Computed values

HSE06 predicts that PtSe2 [R-3m] has a calculated band gap of 0.85 eV. In the lab, PtSe2 (1T, P-3m1) shows a band gap of 0.62 eV (film, bilayer, scanning tunneling spectroscopy).
HSE06, on the structure from r²SCAN+rVV10 predicts that NaPF6 [P63] has an ε∞ (HSE06) of 1.66.